First-principles data

crystal; space group; case; method; remark; result
NiAs-type ScTe; P63/mmc; +1.5% uniaxial strain along [11-20]; DFT (LDA); doubtful; mean Fermi velocity ⟨v_F⟩ 3.103 10⁵ m/s
L12 Pd3Ti; Pm-3m, no. 221; +0.75% (111) biaxial strain; DFT-PBEsol; -; "mean Fermi velocity ⟨v_F⟩ 2.044 10⁵ m/s; total energy per atom referenced to zero strain 2.085 meV per atom; average in-plane normal stress (+ tensile, − compressive) 3.019 GPa"
AlCu2Ta; Fm-3m, no. 225; -; DFT-r2SCAN; -; "mean Fermi velocity ⟨v_F⟩ 4.067 10⁵ m/s; unscreened plasma energy averaged over polarisation directions 4.498 eV; ρ × λ (directional average) 13.90 10⁻¹⁶ Ω m²"
InAg2; R3m, no. 160; -; DFT-PBEsol; doubtful; mean Fermi velocity ⟨v_F⟩ 9.908 10⁵ m/s
Mo2NbTa; Fm-3m, no. 225; -; rSCAN; -; "mean Fermi velocity ⟨v_F⟩ 7.598 10⁵ m/s; ΔE relative to P4/mmm 2.67 meV per atom"
RhPtScMg; F-43m, no. 216; -; rSCAN; -; mean Fermi velocity ⟨v_F⟩ 4.177 10⁵ m/s
Ga2SbSe; P4/mmm, no. 123; -; DFT-r2SCAN; doubtful; mean Fermi velocity ⟨v_F⟩ 9.643 10⁵ m/s
Cu2In; R3m; on the lattice of Ag2In; DFT-r2SCAN; doubtful; mean Fermi velocity ⟨v_F⟩ 9.337 10⁵ m/s